SbAsTe3 (space group C2/m), atomically thin sheet, 1-layer slab
functional: r²SCAN+D4
calculated band gap E_g: 0.48 eV

CuAgScY, thin film exposing the (110) face, slab thickness of about 10 Å
functional: HSE06 hybrid DFT
calculated band gap E_g: 0.00 eV